Computed values

With PBE, we obtain for ZrRuAs (P-62m) a D(E) averaged from about 0.2 eV below to about 0.2 eV above E_F of 0.640 states/eV per atom.
Calculations on Pt4MoTi (F-43m, No. 216) with EAM (force field) yield a polycrystalline longitudinal sound velocity of 4.175 km s⁻¹, an aggregate shear-wave velocity V_S of 1.884 km s⁻¹ and a θ_D from the mean sound velocity of 250.6 K.
With PBEsol, we obtain for Al2BiLaO6 (Imm2, No. 44) a cell volume per atom of 10.8 Å³/atom.
Calculations on Hf3Ti3C4Si2 (P3m1, No. 156) with PBEsol yield a D(E) averaged from about 0.4 eV below to about 0.4 eV above E_F of 0.282 states/eV per atom.